Simulation summary

cubic Y3NpSb4 (Pm-3m, No. 221) by HSE06 => cell volume per atom 29.8 Å³ per atom